First-principles data

We ran DFT-PBE on monoclinic MgZnSi2N4 (Pc) and found that its energy of mixing from ZnSiN2 and MgSiN2 in the Pna21 structure is -4.567 meV/atom.